Calculated properties

When Ti GB diffusion, Σ5 (001) twist boundary in fcc Ir is calculated with RPBE (remark: the same calculation in r2SCAN missed its lab check), the segregation energy relative to the most stable site in bulk Ir (negative = favourable) is -0.17 eV.